Formula  Case  Functional  Remark  ¹¹⁵In C_Q [MHz]
amorphous In-Zn oxide (In:Zn = 5:1)  In atom (bonded to 5 O at 2.08 to 2.19 Å), defect-free, quenched sample 5  LAK on r²SCAN geometries  such values missed their lab check, which had only other elements; a learned potential made the glass  172